Computed values

crystal & symmetry & theory & bulk elastic modulus [GPa] \\
\hline
Ba3P2O2Se6 & P-3m1 & PBEsol & 32 \\
YRuSn$_{2}$ & Cmcm & PET-OMat-S (machine-learned potential) & 94 \\
TiNb$_{3}$Co$_{4}$Cu$_{2}$ & Amm2 & PET-OMat-S (machine-learned potential) & 175 \\
Cd$_{4}$HgSeTe$_{4}$ & Cm & MACE-MPA-0 (machine-learned potential) & 35 \\
Hf$_{2}$TiGe$_{2}$ & P4/mbm & SevenNet-l3i5 (machine-learned potential) & 132 \\
HfVMnSi$_{2}$ & C2/m & r2SCAN & 154 \\
TaW$_{5}$Mo$_{4}$ & P4/mmm & PBEsol & 296 \\
Ag2Ga2TeSe3 & Fmm2 & PET-MAD-S 1.6 (machine-learned potential) & 50 \\
Cr$_{2}$MoCo$_{5}$ & Cmmm & PET-OMat-S (machine-learned potential) & 218 \\
Sr3HfAl2O9 & P-3m1 & HSE06 & 163 \\
ZrSi$_{2}$ & P2$_{1}$/m & PBEsol & 135 \\
KTaN$_{2}$ & I$\bar{4}$2d & PET-MAD-S 1.6 (machine-learned potential) & 53 \\